Calculated properties

compound; space group; functional; remark; result
Mg2Ir3Sn2; #166; DFT-r2SCAN; -; "plasma frequency 4.72 eV; √⟨v_F²⟩ 5.37 ×10⁵ m/s; electrical resistivity times electron MFP 14.2 ×10⁻¹⁶ Ω m²; minimum unscreened plasma frequency 2.61 eV; maximum plasma frequency 5.48 eV; electrical resistivity times electron mean free path (ρ·λ) for transport along the best axis 11.1 ×10⁻¹⁶ Ω m²"
Zr2ZnAs; #11; DFT-r2SCAN; -; "average atomic basin volume of zirconium from Bader analysis 16.0 Å^3; average atomic basin volume of zinc from Bader analysis 19.1 Å^3; average atomic basin volume of arsenic from Bader analysis 23.1 Å^3"
NaBa3OsO6; #167; DFT-r2SCAN; -; spacing between the uppermost valence band and the next one of like spin 0.00 eV
Ca2Bi2O5; #14; DFT-r2SCAN; -; "mean net atomic charge of Ca from Bader analysis 1.60 e; mean net atomic charge of Bi from Bader analysis 1.74 e; mean net atomic charge of O from Bader analysis -1.34 e"
LaPd2GeP; I4mm; DFT-r2SCAN; metallic, and in good metals electrons carry most of the heat; "ratio of bulk modulus to shear modulus 2.27; compressional wave velocity 4.88 km/s; shear wave velocity 2.57 km/s; Debye velocity 2.88 km/s; Debye temperature θD 324 K; minimum lattice thermal conductivity 0.80 W m-1 K-1"
Y3Ir2Sn4; #12; DFT-r2SCAN; -; "mean net atomic charge of Y from Bader analysis 1.63 e; mean net atomic charge of Ir from Bader analysis -1.39 e; mean net atomic charge of Sn from Bader analysis -0.53 e"
NaPuMo2O8; #82; DFT-r2SCAN; -; "in-plane (ab) electron effective mass 6.6 m_0; electron effective mass along the c axis 15 m_0"
Sc5Pd4In; #123; DFT-r2SCAN; -; "principal EFG component Vzz at the In site -7.13 ×10²¹ V/m²; EFG asymmetry parameter η at the In site 0.00; In quadrupolar coupling constant CQ (absolute value) 133 MHz; highest In NQR frequency 22.2 MHz"
K2AgAlH6; #139; DFT-r2SCAN; -; "electron DOS mass mde 1.9 m_0; effective density of states at the conduction band edge at room temperature 6.7e+19 cm⁻³; energy difference between the first and second conduction bands 2.93 eV; mh* 0.41 m_0; hole DOS mass mdh 0.84 m_0; effective density of states for holes at room temperature 1.9e+19 cm⁻³"
BaTl4; #12; DFT-r2SCAN; -; "principal EFG component Vzz at the Ba site 1.19 ×10²¹ V/m²; EFG asymmetry parameter η at the Ba site 0.91; Ba quadrupolar coupling constant CQ (absolute value) 6.81 MHz; highest Ba NQR frequency 3.84 MHz"
Ca2In5Bi5; #12; r²SCAN+rVV10; -; "absorptive part of the interband relative permittivity at 3 eV 13; absorptive part of the interband relative permittivity at 5 eV 4.8"
C9H4BrNS3; #15; r²SCAN+rVV10; -; "Br quadrupolar coupling constant CQ (absolute value) 599 MHz; highest Br NQR frequency 300 MHz"
Sr2Zn5Si3; #99; DFT-r2SCAN; -; "L* value 75; color coordinate a* 2; CIELAB b* -5; CIELAB chroma 5"
Bi7IrBr12; #166; r²SCAN+rVV10; -; "Bi 6s orbital occupancy per atom 2.0; occupied Bi 6s band centre relative to the VBM -10.68 eV; Bi 6p orbital occupancy per atom 2.4; Ir 5d orbital occupancy per atom 8.1; occupied Ir 5d band centre relative to the VBM -2.49 eV; Br 4p orbital occupancy per atom 5.3"
CaNiSn2; #11; DFT-r2SCAN; -; "absorptive part of the interband relative permittivity at 3 eV 13; absorptive part of the interband relative permittivity at 5 eV 7.3"
Hf4Pd15Au; #123; DFT-r2SCAN; -; "absorptive part of the interband relative permittivity at 3 eV 21; absorptive part of the interband relative permittivity at 5 eV 8.0"
Ba2Sr3Sb4; #14; DFT-HSE06; -; computed band gap 0.78 eV
Mg2FeO3; Cm; r²SCAN+U; -; "elastic tensor component C44 99.7 GPa; elastic tensor component C55 105 GPa; elastic tensor component C66 106 GPa; elastic tensor component C15 13.2 GPa; elastic tensor component C25 -3.9 GPa; elastic tensor component C35 8.6 GPa"
Ni5Pt6; P1; DFT-r2SCAN; -; "magnetization 0.52 T; spin polarization P at the Fermi energy -57 %"
BaGaON; #29; r²SCAN + SOC; -; "spin splitting ΔEVB 0.00 meV; spin splitting of the conduction band 0.00 meV; conduction-band spin-splitting coefficient α 0.05 eV Å"
Rb3AgNp2O9; #164; DFT-r2SCAN; -; "principal EFG component Vzz at the Ag site -1.15 ×10²¹ V/m²; EFG asymmetry parameter η at the Ag site 0.00"
HoNi2Si2; #139; DFT-r2SCAN; -; "Ho 5d orbital occupancy per atom 2.3; DOS-weighted average of E − EF over occupied Ho 5d states -3.01 eV; Ni 3d orbital occupancy per atom 8.9; DOS-weighted average of E − EF over occupied Ni 3d states -2.38 eV; Si 3p orbital occupancy per atom 3.1; DOS-weighted average of E − EF over occupied Si 3p states -3.73 eV"
RhPt9Zn2; #123; DFT-r2SCAN; -; maximum sphere-projected spin moment 0.94 Bohr magnetons
Mn2CoPtN; #123; DFT-r2SCAN; metallic, and in good metals electrons carry most of the heat; "ratio of bulk modulus to shear modulus 1.95; compressional wave velocity 5.21 km/s; shear wave velocity 2.88 km/s; Debye velocity 3.21 km/s; Debye temperature θD 417 K; minimum lattice thermal conductivity 1.2 W m-1 K-1"
C13H17N5OS2Zn; #2; r²SCAN+rVV10; -; "principal EFG component Vzz at the Zn site -1.01 ×10²¹ V/m²; EFG asymmetry parameter η at the Zn site 0.87; Zn quadrupolar coupling constant CQ (absolute value) 2.97 MHz; highest Zn NQR frequency 0.803 MHz; principal EFG component Vzz at the O site -16.7 ×10²¹ V/m²; EFG asymmetry parameter η at the O site 0.87"
LaTaN3; #1; DFT-HSE06; -; "computed minimum direct energy gap 2.45 eV; computed energy gap including spin-orbit interaction 2.26 eV; computed smallest direct gap including spin–orbit coupling (SOC) 2.38 eV"
Ba5MgAg4; #123; DFT-r2SCAN; -; "mean net atomic charge of Ba from Bader analysis 1.09 e; mean net atomic charge of Mg from Bader analysis -0.80 e; mean net atomic charge of Ag from Bader analysis -1.16 e"
HfRhCu; #63; DFT-r2SCAN; metallic, and in good metals electrons carry most of the heat; "ratio of bulk modulus to shear modulus 3.13; compressional wave velocity 4.59 km/s; shear wave velocity 2.17 km/s; Debye velocity 2.44 km/s; Debye temperature θD 290 K; minimum lattice thermal conductivity 0.79 W m-1 K-1"
Sr2Pd4Ge3Si; P-4m2; DFT-r2SCAN; -; "volume-specific absorption cross-section σ_abs/V of a small sphere in H₂O (400–700 nm) 38 μm²/μm³; volume-specific absorption cross-section σ_abs/V of a small sphere in H₂O (700–1350 nm) 3.8 μm²/μm³"
Sc8Ag2Sn; C2/m; DFT-r2SCAN; -; V/N 22.6 Å³/atom
ScMnCoSi2; #119; DFT-r2SCAN; -; "magnetization 0.59 T; spin polarization P at the Fermi energy 57 %"
Ag4Au4Al; #139; DFT-r2SCAN; -; V/N 17.1 Å³/atom